{"formula": "Nb", "sg": "Im-3m", "xc": "DFT (r2SCAN)", "remark": "not checked against measurements", "bulk ballistic conductance per area at 300 K (along [011]) [×10¹⁵ S/m²]": 1.85}
{"formula": "wurtzite-structure GaN with an overall cation-site Sc fraction of 50% and the dopants filling adjacent cation layers along c in turn", "case": "Ga24Sc24N48 cell at its equilibrium lattice parameters", "xc": "hybrid DFT (HSE06)", "remark": "the same calculation in r2SCAN+rVV10 missed its lab check", "optical permittivity perpendicular to c": 5.56, "optical permittivity along c": 5.49}
{"formula": "gas-phase dissociative electron attachment e⁻ + BMe2(OiPr) → BMe(OiPr) + CH3⁻", "xc": "r²SCAN-D4//ωB97X-D3(BJ)", "remark": "not checked against measurements", "thermochemical threshold energy at 0 K [eV]": 4.13}
{"formula": "a-InGaZnO4 (cooling rate 3 K/ps)", "case": "Zn atom (bonded to 4 O; 3.26 Å from the defect) at interstitial H (charge -1; as a hydroxyl; nearest metals Zn at 2.5 Å, Zn at 2.6 Å, Ga at 2.7 Å, Zn at 2.8 Å and Ga at 3.2 Å)", "xc": "DFT (r2SCAN)", "remark": "not checked against measurements; a learned potential made the glass; metals trap two of the electrons, and in HSE06 such forms are almost never as stable as charge +1; includes a lasting rearrangement of the glass; without the cell's charged background, about 0.2 eV higher per unit of positive charge; with the core hole its sign may differ", "initial-state Zn 1s binding-energy shift (relative to its element's mean in the defect-free film) [eV]": 0.28, "initial-state Zn 1s binding-energy shift (relative to the same atom without the defect) [eV]": 0.02}
{"formula": "rock-salt Al0.83Sc0.17N doped with 16.7 at.% Ga (cation basis)", "case": "unstressed, disorder represented by a single Al32Sc8Ga8N48 quasirandom cell", "xc": "DFT (PBEsol)", "remark": "the same calculation in HSE06 missed its lab check", "theoretical band gap (counting any defect levels) [eV]": 2.27}
{"formula": "pair of neutral Li and Be atoms in vacuum", "case": "lowest state identified, spin-unrestricted SCF", "xc": "scalar-relativistic r²SCAN", "expectation value of S² (2 Å apart)": 0.77, "expectation value of S² (2.2 Å apart)": 0.77}
{"formula": "*HCN → *CN + *H over Ru(0001)", "xc": "optB88-vdW//rev-vdW-DF2", "remark": "not checked against measurements", "reaction energy (each species adsorbed separately) [eV]": -0.11}
{"formula": "surface dissociation step AlFI2* + * → AlI2* + F* on Al/Rh-terminated RhAl(110)", "xc": "harmonic transition-state theory on r²SCAN+rVV10//rev-vdW-DF2", "remark": "the same calculation in rev-vdW-DF2 missed its lab check on barriers; a pose with a barely broken bond is lower; only an estimate, as no saddle converged", "log10 of the backward rate constant in s⁻¹ (300 °C, per site at unit coverages)": 11.6}
{"formula": "hydrogenated amorphous carbon (a-C:H, 36 at.% H, C96H54 cell)", "case": "one CO2 molecule", "xc": "transition-state theory on rev-vdW-DF2 on r²SCAN+rVV10 geometries", "remark": "not checked against measurements; the glass is a bond-switching model; for the intact gas, which may also react with the glass; uncertain by an order of magnitude or more; a real film may be far more permeable", "log10 of the permeability in mol/(m s Pa) (dilute gas, 200 °C, median over 5 cells)": -37.7, "log10 of the permeability in mol/(m s Pa) (dilute gas, 400 °C, median over 5 cells)": -31.2}
{"formula": "Pd atom occupying an Ta site in amorphous Ru50Ta50", "case": "unweighted average over sites", "xc": "RPBE on r²SCAN geometries", "remark": "the same calculation in r2SCAN missed its lab check; a learned potential made the glass; only 2 sites gave a value; sites were chosen for an easy hop of the host's atom", "activation energy of the vacancy hop relative to Ta's own (barrier difference less binding) [eV]": 0.17}
{"formula": "fourth intermediate in the aqueous cleavage of the Si-O bond of SiF3-OSi(NH2)3 (a cluster model of silicon oxynitride) by OH⁻", "case": "3 further explicit waters, etchant at 1 mol/L, associative path; at this point: adduct", "xc": "ωB97M-V/SMD//B3LYP-D4", "Si-O Wiberg bond order (bond to the leaving group)": 0.52, "intrinsic atomic orbital charge on the central Si [e]": 1.91, "intrinsic atomic orbital charge on the leaving O [e]": -1.03}
{"formula": "interstitial H in amorphous In-Ga-Zn oxide (In:Ga:Zn = 2:1:2)", "case": "161-atom sample no. 6, Fermi level at the conduction band minimum, against ½H2", "xc": "DFT (r2SCAN)", "remark": "a learned potential made the glass; not checked against measurements", "formation energy at the most stable site (charge +1) [eV]": -1.37, "formation energy at the most stable site (charge -1, counting only the hydride at -1) [eV]": 1.05, "formation energy at the most stable site (charge -1, as a hydroxyl beside two trapped electrons) [eV]": 0.05}
{"formula": "otherwise clean Si0.75Ge0.25(001)-2×1", "case": "reaction Cl* + H* → HCl(g) (recombinative desorption) at neighbouring atoms of two dimers in one row (Si-Cl and Si-H), 2.41 nm² simulation cell", "xc": "r²SCAN+rVV10", "remark": "not checked against measurements; one random arrangement of the alloy", "reaction energy (to the separated products) [eV]": 2.68}
{"formula": "SiH4 adsorbed on Cu(111)", "xc": "rev-vdW-DF2", "remark": "this method missed its lab check on binding energies", "harmonic free energy of adsorption at 10 Pa (200 °C) [eV]": 0.78, "harmonic free energy of adsorption at 10 Pa (300 °C) [eV]": 1.00, "harmonic free energy of adsorption at 10 Pa (400 °C) [eV]": 1.22}
{"formula": "yttrium-doped Hf0.5Zr0.5O2, antipolar orthorhombic phase (Pbca), 6.25% of cation sites doped, 1.56% of oxygen sites vacant as compensation", "case": "εxx = εyy = +3% referred to the polar phase's (111) plane, this phase's own lowest-energy orientation, one SQS realization, Hf15Zr15Y2O63", "xc": "DFT (r2SCAN)", "remark": "not checked against measurements", "shortest edge of the pseudocubic cell [Å]": 5.124, "middle edge of the pseudocubic cell [Å]": 5.164, "longest edge of the pseudocubic cell [Å]": 5.315}
{"formula": "Al2Cu(211) surface", "sg": "I4/mcm", "case": "outer planes as cut: Cu/Al/Al/Al at depths of 0.0/0.2/0.5/0.7 Å, axes: 6.0 × 6.0 × 4.9 Å", "xc": "r²SCAN+rVV10//rev-vdW-DF2", "remark": "not checked against measurements; in this method the crystal is unstable against its neighbouring phases", "surface energy [J/m2]": 1.40}